Simulation summary

## K2NaYCl6 (R-3), +3% biaxial strain in the (0001) plane
DFT-HSE06 results
volume: 30.7 A^3/atom

## NiAs-type beryllium selenide, at 6 GPa
GLLB-SC results
direction-averaged hole mass m$_h$ (harmonic mean): 0.403 m_0